Computed values

(11$\bar{2}$0) Ti$_{4}$GaC$_{2}$S surface (P$\bar{6}$m2), 6.2 Å thick film / HSE / density of states within about 0.2 eV of the Fermi level 0.291 states/eV per atom
Sr$_{2}$SnSb$_{2}$ (P4/mbm) / HSEsol+SOC (remark: doubtful) / density of states within about 0.2 eV of the Fermi level 0.487 states/eV per atom
(110) Y$_{8}$Al surface (I4/mmm), 7.4 Å thick film / r²SCAN / density of states within about 0.2 eV of the Fermi level 1.779 states/eV per atom
Hf$_{2}$TaSe$_{6}$ (R$\bar{3}$), 2D form, 4 ML / v2-sregTM / density of states within about 0.2 eV of the Fermi level 0.421 states/eV per atom
(11$\bar{2}$0) Ti$_{4}$SnN$_{2}$O surface (P$\bar{6}$m2), 6.1 Å thick film / r²SCAN / density of states within about 0.2 eV of the Fermi level 0.631 states/eV per atom
(100) Ta$_{3}$W$_{2}$Mo surface (P2/m), 8.4 Å thick film / r2SCAN+SOC / density of states within about 0.2 eV of the Fermi level 0.884 states/eV per atom
(11$\bar{2}$0) Y$_{4}$PtZn$_{2}$Al surface (R$\bar{3}$m), 5.0 Å thick film / HSE / density of states within about 0.2 eV of the Fermi level 0.848 states/eV per atom
HfNb$_{2}$MoC$_{4}$ (C2/m) / GGA-PBEsol / density of states within about 0.2 eV of the Fermi level 0.417 states/eV per atom
(001) TaPt$_{8}$ surface (I4/mmm), 5.9 Å thick film / GGA-PBEsol / density of states within about 0.2 eV of the Fermi level 0.944 states/eV per atom
(110) Ga$_{2}$GeBi surface (I$\bar{4}$2d), 10.6 Å thick film / GGA-PBEsol / density of states within about 0.2 eV of the Fermi level 0.379 states/eV per atom
(100) RhNi$_{4}$Cu$_{4}$ surface (I4/mmm), 7.6 Å thick film / HSE (remark: doubtful: the run may have ended in a false, metastable or unconverged electronic or spin state) / density of states within about 0.2 eV of the Fermi level 0.202 states/eV per atom / spin polarisation near the Fermi level 7.64 % / largest spin moment on one atom 1.062 μB
Sc4AsSe3 (I4/mmm), (100) surface, 5.4 Å film / vdW-DF2 (remark: doubtful) / density of states within about 0.2 eV of the Fermi level 0.633 states/eV per atom
(11$\bar{2}$0) LaNiSi$_{2}$ surface (R$\bar{3}$m), 5.9 Å thick film / r²SCAN (remark: doubtful) / density of states within about 0.2 eV of the Fermi level 0.496 states/eV per atom
Y2GaSi2 (Immm), (100) surface, 8.0 Å film / SCAN+rVV10 / density of states within about 0.2 eV of the Fermi level 0.521 states/eV per atom
Fe2Pd6Ag (C2/m), (001) surface, 7.6 Å film / r²SCAN / density of states within about 0.2 eV of the Fermi level 0.575 states/eV per atom / spin polarisation near the Fermi level -56.51 % / largest spin moment on one atom 3.612 μB
HfRuPdGa (I-4m2), (100) surface, 6.3 Å film / optB88-vdW / density of states within about 0.2 eV of the Fermi level 0.757 states/eV per atom
Hf$_{2}$Co$_{2}$In, slab cut parallel to the (100) plane, thickness ≈ 7 Å, indices referred to the ordered cell, Mn substituted for the outermost Co / r²SCAN / density of states within about 0.2 eV of the Fermi level 0.547 states/eV per atom / spin polarisation near the Fermi level 3.62 % / largest spin moment on one atom 4.194 μB
(110) CaPb surface (P4/mmm), 15.1 Å thick film / LDA / density of states within about 0.2 eV of the Fermi level 0.552 states/eV per atom
(110) Fe$_{8}$Co surface (I4/mmm), 11.9 Å thick film / r²SCAN / density of states within about 0.2 eV of the Fermi level 0.757 states/eV per atom / spin polarisation near the Fermi level -66.68 % / largest spin moment on one atom 3.007 μB
FePtNi2 (I4/mmm), (100) surface, 3.6 Å film / r²SCAN / density of states within about 0.2 eV of the Fermi level 0.925 states/eV per atom / spin polarisation near the Fermi level -65.32 % / largest spin moment on one atom 3.332 μB
(101) TaSn$_{2}$ surface (I4/mcm), 6.5 Å thick film / rVV10 (remark: doubtful: the cells may differ in a second way, such as a distortion that only some of them made, so their differences needn't come from the stated change) / density of states within about 0.2 eV of the Fermi level 0.730 states/eV per atom
(110) Sr$_{4}$YTe$_{5}$ surface (I4/m), 7.2 Å thick film / GGA-PBEsol / density of states within about 0.2 eV of the Fermi level 0.438 states/eV per atom
IrRh$_{2}$, slab cut parallel to the (001) plane, ~11 Å thick, outermost Ir replaced by Pt / LDA / density of states within about 0.2 eV of the Fermi level 1.324 states/eV per atom
SrIr2Si2 (I4/mmm) / LDA / density of states within about 0.2 eV of the Fermi level 0.274 states/eV per atom
CaMgY2 (P4/mmm) / rev-vdW-DF2 / density of states within about 0.2 eV of the Fermi level 1.204 states/eV per atom / mean Fermi velocity 1.759 10⁵ m/s
(11$\bar{2}$0) CoNiCu$_{2}$ surface (P3m1), 6.2 Å thick film / GGA-PBEsol / density of states within about 0.2 eV of the Fermi level 0.911 states/eV per atom / spin polarisation near the Fermi level -63.31 % / largest spin moment on one atom 1.881 μB
(11$\bar{2}$0) V$_{4}$GaGeC$_{2}$ surface (P$\bar{6}$m2), 4.4 Å thick film / r²SCAN / density of states within about 0.2 eV of the Fermi level 0.362 states/eV per atom
Ru2NiAl2 (I4mm), (110) surface, 6.2 Å film / GGA-PBEsol / density of states within about 0.2 eV of the Fermi level 1.148 states/eV per atom
(100) TaRuCo$_{2}$ surface (I4/mmm), 9.2 Å thick film / v2-sregTM / density of states within about 0.2 eV of the Fermi level 1.218 states/eV per atom
(100) HfCoGe surface (Pnma), 16.0 Å thick film / HSE / density of states within about 0.2 eV of the Fermi level 0.427 states/eV per atom
(110) FeB-type TiSi surface (Pnma), 7.9 Å thick film / r²SCAN / density of states within about 0.2 eV of the Fermi level 0.592 states/eV per atom
(001) TaPt surface (Pmma), 5.0 Å thick film / r²SCAN / density of states within about 0.2 eV of the Fermi level 0.912 states/eV per atom